First-principles data

formula & space group & case & method & remark & result \\
\hline
hafnium vanadium oxide HfV$_3$O$_8$ & Pmmm & In at the vanadium position (In$_{\mathrm{V}}$) (site 1 of 3), 1 of 9 replaced & GGA-PBEsol & - & density of states within about 0.4 eV of the Fermi energy 0.482 states/eV per atom; spin polarization P close to the Fermi level 90.63 %; total magnetic moment per cell 7 μ_B; largest single-site spin moment (m$_{max}$) 0.916 μ_B \\
Ta3W3Mo2 & P-1 & - & HSE & - & density of states within about 0.4 eV of the Fermi energy 0.440 states/eV per atom \\
zirconium iridium phosphide Zr$_2$IrP & P-1 & - & GGA-PBEsol & - & density of states within about 0.4 eV of the Fermi energy 0.705 states/eV per atom \\
barium copper silicide Ba$_3$Cu$_3$Si$_2$ & R-3m & neutral Si monovacancy (VSi), supercell of 32 atoms & vdW-DF-cx & - & density of states within about 0.4 eV of the Fermi energy 0.499 states/eV per atom \\
cubic quadruple perovskite CdMn$_7$O$_{12}$ & - & - & r²SCAN & - & density of states within about 0.4 eV of the Fermi energy 0.150 states/eV per atom; spin polarization P close to the Fermi level 99.89 %; largest single-site spin moment (m$_{max}$) 3.547 μ_B \\
strontium copper oxide Sr$_2$CuO$_3$ & Immm & Ru at the Cu position (RuCu), 1 of 5 replaced & r²SCAN & doubtful: two programs disagree under PBEsol & density of states within about 0.4 eV of the Fermi energy 0.166 states/eV per atom; spin polarization P close to the Fermi level -45.50 %; total magnetic moment per cell 3.973 μ_B; largest single-site spin moment (m$_{max}$) 1.783 μ_B \\
Sr-Ca-Al compound Sr$_4$CaAl$_9$ & R-3m & Ga at the Al position (GaAl) (site 1 of 3), 3.7% Ga-doped & r²SCAN & - & density of states within about 0.4 eV of the Fermi energy 0.412 states/eV per atom \\
W-Ni compound WNi$_7$ & P-6m2 & neutral W antisite on the Ni site (WNi) (site 3 of 3), supercell of 24 atoms & r²SCAN & doubtful: the average over energy may be far from the value at the Fermi level itself, and can even change the other way & density of states within about 0.4 eV of the Fermi energy 1.114 states/eV per atom \\
titanium iridium silicide TiIrSi & Pnma & Cr at the Ti position (CrTi), 1 of 8 replaced & r²SCAN+rVV10 & - & density of states within about 0.4 eV of the Fermi energy 0.536 states/eV per atom; spin polarization P close to the Fermi level -8.88 %; total magnetic moment per cell 1.054 μ_B; largest single-site spin moment (m$_{max}$) 3.093 μ_B \\
copper iron cobalt germanide CuFeCoGe$_2$ & Pmma & Li at the Cu position (LiCu), 25% Li-doped & r²SCAN & - & density of states within about 0.4 eV of the Fermi energy 0.550 states/eV per atom \\
calcium magnesium copper selenide CaMg$_3$CuSe$_5$ & Imm2 & - & HSE & - & density of states within about 0.4 eV of the Fermi energy 0.209 states/eV per atom \\
Ta-W compound Ta$_3$W & P4/mmm & neutral N at an interstitial site (N$_{\mathrm{i}}$), supercell of 32 atoms & MS1 & - & density of states within about 0.4 eV of the Fermi energy 0.941 states/eV per atom \\
Co-Ni-Cu compound Co$_4$NiCu & P-6 & Mn at the Cu position (MnCu), 1 of 6 replaced & r²SCAN & - & density of states within about 0.4 eV of the Fermi energy 0.781 states/eV per atom; spin polarization P close to the Fermi level -62.14 %; largest single-site spin moment (m$_{max}$) 3.243 μ_B \\
scandium vanadium fluoride ScVF$_6$ & Fm-3m & neutral vanadium monovacancy (v$_{\mathrm{V}}$), supercell of 32 atoms & r²SCAN & doubtful: the run may have ended in a false, metastable or unconverged electronic or spin state & density of states within about 0.4 eV of the Fermi energy 0.474 states/eV per atom; spin polarization P close to the Fermi level 64.90 % \\
Pd-Au-Ag-Cu compound PdAuAgCu & P4mm & Hg at the Au position (HgAu), 1 of 8 replaced & HSE & - & density of states within about 0.4 eV of the Fermi energy 0.207 states/eV per atom \\
ZrNi8Zn3 & P3m1 & neutral Ni vacancy (site 1 of 4), 36-atom cell & TASK & - & density of states within about 0.4 eV of the Fermi energy 0.899 states/eV per atom \\
strontium hafnium zirconium nitride SrHfZr$_2$N$_4$ & R3m & - & r²SCAN+SOC & - & density of states within about 0.4 eV of the Fermi energy 0.231 states/eV per atom \\
Mo-Ir-Rh compound Mo$_2$Ir$_3$Rh$_3$ & P-6m2 & - & r²SCAN+rVV10 & - & density of states within about 0.4 eV of the Fermi energy 0.699 states/eV per atom \\
VPd14Al & P4/mmm & neutral V-on-Pd antisite (site 4 of 5), 32-atom cell & r²SCAN & - & density of states within about 0.4 eV of the Fermi energy 0.944 states/eV per atom; spin polarization P close to the Fermi level 20.63 %; total magnetic moment per cell 4.317 μ_B; largest single-site spin moment (m$_{max}$) 1.567 μ_B \\
zirconium nickel silicide ZrNiSi$_2$ & Cmcm & Co at the Ni position (CoNi), 1 of 8 replaced & BLYP & - & density of states within about 0.4 eV of the Fermi energy 0.266 states/eV per atom \\
Au-Cu-Sn-Bi compound AuCu$_5$Sn$_3$Bi$_3$ & P3m1 & neutral Au antisite on the Cu site (AuCu) (site 1 of 5), supercell of 36 atoms & vdW-DF-C09 & - & density of states within about 0.4 eV of the Fermi energy 0.388 states/eV per atom \\
Ti-Co-Al compound TiCo$_2$Al$_2$ & I4/mmm & neutral Al antisite on the Co site (AlCo), supercell of 25 atoms & GGA-PBEsol & - & density of states within about 0.4 eV of the Fermi energy 0.898 states/eV per atom; spin polarization P close to the Fermi level -22.86 %; total magnetic moment per cell 9.478 μ_B; largest single-site spin moment (m$_{max}$) 1.237 μ_B \\
Hf-Zr-Co-Zn compound HfZrCo$_2$Zn$_2$ & Pm & - & r²SCAN & - & density of states within about 0.4 eV of the Fermi energy 0.544 states/eV per atom; energy of mixing ΔE$_{mix}$ (reference states: ZrCoZn and HfCoZn, both in space group Cmcm) 1.297 meV per atom \\
lanthanum ruthenium silicide LaRuSi$_2$ & P2$_1$/m & Y at the La position (YLa), 1 of 8 replaced & GGA-PBEsol & - & density of states within about 0.4 eV of the Fermi energy 0.424 states/eV per atom \\